Calculated properties

ZrPbGeSiO8 (space group I-4) by B3LYP (remark: doubtful: it includes the strain energy of another functional's geometry) => mixing enthalpy with respect to I4̄ Zr₂GeSiO₈ and I4̄ Pb₂GeSiO₈ -5.383 meV atom⁻¹